Q: What does r²SCAN+rVV10 give for AlMeCl2 adsorbed on Si(100)-(2×1), with one OH and one H on each dimer, and every OH on the same side of the row (coverage 0.85 per nm², intact) (remark: not checked against measurements; counts from the monomer, though the vapour can be largely dimers)?
A: The adsorption energy E_ads (negative = exothermic) is -1.82 eV.

Task: estimate the CCSD(T)-corrected RPA+rSE//r²SCAN+rVV10 result for AlMe2Cl adsorbed on amorphous SiO2 with 4.1 F per nm² (coverage 0.69 per nm², intact) (remark: not checked against measurements; one small patch, and a learned potential made the glass; counts from the monomer, though the vapour can be largely dimers; the surface is metastable, as it has a lower form; at best metastable, as a reacted form is lower in r2SCAN+rVV10).
Answer: adsorption energy E_ads (negative = exothermic) -0.60 eV